amorphous ternary oxide containing gallium and zinc in a mole ratio of 1 to 1, Ga atom (with a share of the trapped electrons; neighbours O at 1.86, 1.90 and 1.94 Å; nearest metal Ga at 2.49 Å; 3.08 Å from the defect) at interstitial H (charge -1; as a hydroxyl; nearest metals Ga at 2.5 Å, Zn at 2.6 Å, Zn at 2.8 Å, Zn at 2.8 Å and Ga at 3.1 Å) | HSE06 ΔSCF on r²SCAN geometries (remark: not checked against measurements; a learned potential made the glass; metals trap two of the electrons; includes a lasting rearrangement of the glass; without the cell's charged background, about 0.2 eV higher per unit of positive charge) | core-level Ga 2p binding-energy shift (relative to its element's mean in the defect-free film) -0.42 eV
gas-phase abstraction TiCpCl3 + GeH3 → TiCpCl2 + GeH3Cl | r²SCAN-D4//ωB97X-D3(BJ) (remark: the same calculation in ωB97M-V missed its lab check on transition metals' reaction enthalpies) | reaction enthalpy at 298 K -29.3 kJ/mol
amorphous multicomponent oxide with In, Ga and Zn cations in a mole ratio of 2:3:1, Ga atom (bonded to 4 O; 2.27 Å from the defect) at an O vacancy (charge +2; the missing O was bonded to 2 Ga and 1 Zn; nearest metals Ga at 1.7 Å, Ga at 2.3 Å, Zn at 2.5 Å, Ga at 3.4 Å and Zn at 3.7 Å) | LAK on r²SCAN geometries (remark: such values missed their lab check; a learned potential made the glass; includes a lasting rearrangement of the glass) | quadrupole coupling C_Q of ⁷¹Ga -22.0 MHz
adsorbate-free AlN(10-10), ordered monolayer of the thiol C4H10S (R-SH → RS* + H*, R = butyl, H* on a surface anion), molecules packed at 2.59 per nm², 2 to a cell | rev-vdW-DF2 (remark: not checked against measurements) | reaction energy per molecule (from the uncoated surface and the gas, negative if favourable) -3.29 eV | reaction energy per area (from the uncoated surface and the gas, negative if favourable) -8.5 eV/nm²
amorphous multicomponent oxide with In, Ga and Zn cations in a mole ratio of 1:4:1, Ga atom (bonded to 5 O; to 4 O without the defect; 2.28 Å from the defect) at interstitial H (charge +1; as a hydroxyl; nearest metals Ga at 2.3 Å, In at 2.5 Å, In at 2.5 Å, Ga at 2.6 Å and Ga at 2.8 Å) | HSE06 on r²SCAN geometries (remark: such values missed their lab check; a learned potential made the glass) | quadrupole coupling C_Q of ⁷¹Ga -29.5 MHz
clean Mo(110), ordered monolayer of the thiol C6HF5S (R-SH → RS* + ½ H2, R = pentafluorophenyl), molecules packed at 4.09 per nm², 2 to a cell | rev-vdW-DF2 (remark: this kind of calculation missed its lab check) | monolayer thickness (from the uncoated surface's top atom to the molecules', not counting H) 7.7 Å
rutile SnO2 in P42/mnm, Ir on Sn's site, charge +2, spin 1/2, about D2h symmetry, nucleus: Sn with 6 O at 2.04 to 2.24 Å, 3.77 Å from the atom with the most spin, mean of 4 alike | DFT-HSE06 (remark: the isotropic part lacks core polarization) | isotropic ¹¹⁹Sn hyperfine coupling a 12.0 MHz | axial ¹¹⁹Sn hyperfine coupling b (A∥ = a + 2b) -3.94 MHz
N on O's site near the interface of SiO2 on Si(001), 1.3 Å deep in the a-SiO2 layer measured from interface 2, bonded to 2 Si | HISS (remark: one site in one model; one charge is only metastable; includes a wider rearrangement of the stack; the same calculation in HSE06 missed its lab check) | transition level above valence band of Si (+1/0) -0.47 eV
Ti3SiC2 in P63/mmc, La on Si's site | RPBE on r²SCAN geometries (remark: not checked against measurements) | solution energy (against bulk La and bulk Si) 2.80 eV
a single W adatom on one layer of pseudomorphic Ir on Cu(111) | r²SCAN+rVV10 (remark: the adatom is metastable, as it's lower once it enters or rearranges the surface; the adatom is partly embedded, or the surface buckles under it; the added element's arrangement is assumed) | energy change on exchange with a surface atom -0.677 eV
the reaction RuHCl(CO)3* + H* → RuCl(CO)3* + H2* on Al/Ru-terminated RuAl(110) | rev-vdW-DF2 (remark: this method puts whole depositions too far uphill) | reaction energy (each species adsorbed separately) -0.03 eV
BN in F-43m, No. 216, defect pair of a hydrogen interstitial and nitrogen-site carbon (H_i–C_N), charge -1, spin 1/2, about Cs symmetry, nucleus: N with 4 B at 1.55 to 1.56 Å, 3.61 Å from the atom with the most spin, mean of 2 alike | DD-PBE0 on HSE06 geometries (remark: this charge is never the stable one) | isotropic ¹⁴N hyperfine coupling a 16.0 MHz | axial ¹⁴N hyperfine coupling b (A∥ = a + 2b) 0.47 MHz | quadrupole coupling eQVzz/h of ¹⁴N -0.28 MHz | net spin on the atom (in its Voronoi cell) 0.012 electrons
the aqueous cleavage of the Si-Si bond of SiH(SiH3)2-SiH3 (a cluster model of silicon) by OH⁻, 3 further explicit waters, etchant at 1 mol/L, associative path | DLPNO-CCSD(T)/CBS//B3LYP-D4 plus ωB97M-V/SMD solvation (remark: this method missed its lab check) | Gibbs energy of the second transition state relative to the separated reactants (Si-Si breaks, 25 °C) 63.8 kJ/mol
Ru(0001), with a quarter layer of O in hcp hollows (2×2), recoil ejection of Ru from the surface, outward normal kick, Ru site with 9 Ru-Ru bonds to the surface, 1.23 Å down from the uppermost atom, 1.01 nm² surface cell at 0 K | r²SCAN+rVV10 on r²SCAN geometries (remark: the same calculation in r2SCAN missed its lab check on differences between elements' cohesive energies) | frozen-atom removal energy (to take neutral Ru far away with every atom frozen) 7.87 eV
bare Ge(100) in the p(2×2) buckled-dimer reconstruction, N atom (bonded to 3 Si, and to Ge of the surface) of intact adsorbed trisilylamine, at a coverage of 0.78/nm² | PBEsol ΔSCF on r²SCAN+rVV10 geometries (remark: not checked against measurements; at best metastable, as a reacted form is lower) | core-level N 1s binding-energy shift (relative to N bonded to 3 Si in gaseous SiH3(NSi2H6)) -0.44 eV
Os in P63/mmc, free-standing 0.65 nm thick (0001) film, 3 atomic layers, with 7.7 F atoms/nm² adsorbed in an ordered layer on the top face, 300 K, current along [1-100] | PBEsol + non-self-consistent spin-orbit coupling on rescaled r²SCAN geometries (remark: not checked against measurements) | ballistic conductance per width (Fermi level shifted by -0.2 eV) 9.49 G₀/nm | ballistic conductance per width (Fermi level shifted by -0.1 eV) 9.17 G₀/nm | ballistic conductance per width (Fermi level shifted by +0.1 eV) 9.44 G₀/nm | ballistic conductance per width (Fermi level shifted by +0.2 eV) 9.81 G₀/nm
gaseous RuH(CO)3, name: tricarbonylhydridoruthenium | binary-encounter-Bethe (BEB) theory on G0W0 levels//ωB97X-D3(BJ) (remark: not checked against measurements) | peak total electron-impact ionization cross section 15.5 Å² | electron energy at the peak of the ionization cross section 85 eV
β-Ga2O3, defect pair of gallium-site calcium and gallium-site beryllium (Ca_Ga–Be_Ga), ground-state configuration in each charge state | DFT-r2SCAN (remark: the pair may not be bound; not checked against measurements) | lowest principal value of the elastic dipole (positive if it expands the crystal) (charge -2, Fermi level at the valence band top) 4.1 eV | middle principal value of the elastic dipole (positive if it expands the crystal) (charge -2, Fermi level at the valence band top) 7.4 eV | highest principal value of the elastic dipole (positive if it expands the crystal) (charge -2, Fermi level at the valence band top) 8.3 eV
zinc-blende GaAs in F-43m, No. 216, defect pair of gallium-site zinc and gallium-site boron (Zn_Ga–B_Ga), charge state -1, Cs symmetry | HSE06 at r²SCAN's lattice | mean distance from B to 4 As neighbours (for the defect's B, 64-site cell, one k-point) 2.166 Å
silanol-terminated SiO2(101) in the α-cristobalite structure, α_OH = 4.9 OH/nm² (single silanols only), reaction O-Ru(C5H5)* + O3 → O-Ru(C5H5O3)* (oxidant's insertion; following O-H* + RuCp2 → O-Ru(C5H5)* + CpH; the grafted Ru is bonded to one O and one OH of the surface), surface supercell of 1.63 nm² | r²SCAN+rVV10 (remark: not checked against measurements; a barrierless path may exist; a spin crossing wasn't calculated; its electronic state is in doubt; one determinant describes ozone poorly) | transition-state energy (relative to the separated reactants) -0.42 eV | reverse barrier 1.00 eV
pristine α-Al2O3(1-102), etch step *Al + *OH + HCl(g) → *Al-Cl + H2O(g) (HCl turning OH into H2O; once the site has reacted with 1 HCl), in-plane cell area of 1.22 nm² | rev-vdW-DF2//r²SCAN+rVV10 (remark: not checked against measurements; a higher saddle may lie on the way; the saddle covers only a later part of the step; the saddle covers only part of the step) | reverse barrier (from the adsorbed products) 0.47 eV
TaN/o-Hf0.5Zr0.5O2/TaN stack in short circuit ((001)-oriented Pca2_1 film, Ta-terminated (111) electrodes), 8 cation planes thick, ordered alloy, rock-salt TaN strained to fit the film, abrupt single-domain model, polarization counted from cubic fluorite, polarized from bottom to top, with one O moved from the film's outermost layer into the electrode at the top interface, one per 79 Å², neutral cell, planes counted from the interface that the polarization points away from | r²SCAN+rVV10 (remark: not checked against measurements; an electrode reconstructed; the defect may be spread over several sites) | defect-induced band shift relative to the Fermi level in cation plane 2 -0.06 eV | defect-induced band shift relative to the Fermi level in cation plane 3 -0.11 eV | defect-induced band shift relative to the Fermi level in cation plane 4 -0.16 eV | defect-induced band shift relative to the Fermi level in cation plane 5 -0.20 eV | defect-induced band shift relative to the Fermi level in cation plane 6 -0.25 eV
amorphous-phase Zr2Al2O7, reaction Zr-O + H2 → Zr-H + H-O of one molecule with one Zr-O bond, for a single typical 2.21 Å bond, target Zr 7-fold coordinated by O, leaving O attached to 2 Al and 1 Zr at 97° and 139° to the bond | r²SCAN on r²SCAN+rVV10 geometries (remark: not checked against measurements; a learned potential made the glass; the search is unsure in glasses with a metal) | energy of the molecule beside the bond before it reacts (relative to the free gas and the empty glass) 1.20 eV
trigonal LiNbO3, niobium-site palladium (Pd_Nb), Δμ_i = 0 for all elements, relative to the elemental phases | r²SCAN with HSE06 band edges (remark: not checked against measurements) | formation energy with Fermi level in mid gap 9.65 eV | most stable charge with Fermi level in mid gap -1 e
hydroxylated hexagonal-phase La2O3 (0001) (OH coverage = 10.0 nm⁻²), reaction O-AlEt2* + H2O → O-AlEt(OH)* + C2H6 (co-reactant's ligand exchange; following O-H* + AlEt3 → O-AlEt2* + C2H6; the grafted Al is bonded to one O and one OH of the surface), surface supercell of 1.20 nm² | HSE06-D3(BJ)//r²SCAN+rVV10 (remark: r2SCAN+rVV10 missed its lab check on barriers; a higher saddle may lie on the way; the barrier may be largely the molecule's release from another site; the saddle covers only a later part of the step; the saddle covers only part of the step) | reverse barrier (from the adsorbed products) 2.06 eV
gas-phase dissociation CoCp(CO)(NMe3) → CoCp(CO) + NMe3 | ωB97M-V//ωB97X-D3(BJ) (remark: not checked against measurements; the double hybrid and the other functionals disagree; a ground state's spin is unsure) | bond dissociation energy at 0 K 0.66 eV
amorphous ternary oxide containing indium and zinc in a mole ratio of 1 to 2, Zn atom (bonded to 4 O; 3.78 Å from the defect) at an O vacancy holding one H (charge -1; as H on metal; the missing O was bonded to 3 In and 2 Zn; nearest metals In at 1.8 Å, Zn at 2.1 Å, In at 2.3 Å, In at 2.8 Å and Zn at 2.9 Å) | DFT-r2SCAN (remark: such values missed their lab check; a learned potential made the glass; it may ionize in a larger cell; metals trap two of the electrons, and in HSE06 such forms are almost never as stable as charge +1) | quadrupole coupling C_Q of ⁶⁷Zn 36.2 MHz | field-gradient asymmetry η 0.62
gaseous Y(OH)(OEt)2, name: diethoxo(hydroxo)yttrium | binary-encounter-Bethe (BEB) theory on G0W0 levels//ωB97X-D3(BJ) (remark: not checked against measurements) | electron-impact ionization rate coefficient (Maxwellian electrons, kT = 2 eV) 5.6e-16 m³/s | electron-impact ionization rate coefficient (Maxwellian electrons, kT = 3 eV) 4.6e-15 m³/s | electron-impact ionization rate coefficient (Maxwellian electrons, kT = 5 eV) 3e-14 m³/s | electron-impact ionization rate coefficient (Maxwellian electrons, kT = 10 eV) 1.5e-13 m³/s
single interstitial Ti atom in a-Ru50Ti50, atom relaxed after insertion at the largest voids, unweighted mean over sites | PBEsol on r²SCAN geometries (remark: the same calculation in r2SCAN missed its lab check; a learned potential made the glass; single hops understate the barrier to diffusion) | barrier of the easiest single hop 1.41 eV
(0001)-oriented wurtzite-phase ZnO, surface-hydroxylated to 5.6 bridging OH groups/nm², surface Zn atom (bonded to 4 O, and to I of the adsorbate; 1.1 Å below the adsorbate-free surface's top heavy atom) beside the adsorbed product of the step O-H* + SnI4 → O-SnI3* + HI, at a coverage of 0.92/nm² | r²SCAN+rVV10 (remark: the slab has an unscreened polarization field; the product may have lower forms) | shortest bond length Zn-O 1.99 Å | longest bond length Zn-O 2.21 Å | bond length Zn-I (to the adsorbate) 2.89 Å
decomposition of surface-bound NH3 to surface-bound NH2 and H on Ir(111) with 9.7 coadsorbed O atoms per nm², A = 1.03 nm² | harmonic transition-state theory on RPBE//rev-vdW-DF2 (remark: the barrier may be too high, as the path starts above the reactants' lowest state; the layer rearranges into a higher form than its reference, and a lower one may exist; the search may have missed a lower arrangement of the layer) | log10 of the reaction probability per collision from the gas (300 °C, if the layer doesn't block it) -15.3
baddeleyite (ZrO2), zirconium-site gold (Au_Zr), charge +2, spin 1/2, about C1 symmetry, nucleus: O with 4 Zr at 2.16 to 2.28 Å, 2.54 Å from the atom with the most spin | DFT-HSE06 | isotropic ¹⁷O hyperfine coupling a -6.62 MHz | axial ¹⁷O hyperfine coupling b (A∥ = a + 2b) -5.13 MHz | quadrupole coupling eQVzz/h of ¹⁷O -0.62 MHz | field-gradient asymmetry η 0.79 | net spin on the atom (in its Voronoi cell) 0.027 electrons | net s spin on the atom (in its PAW sphere) 0.001 electrons